Simulation summary

At the rev-vdW-DF2 level, F on S's site in free-standing monolayer WS2 (2H) under 2% biaxial tension (remark: not checked against measurements) shows a formation energy when neutral (from F2 gas and α-S) of 0.02 eV.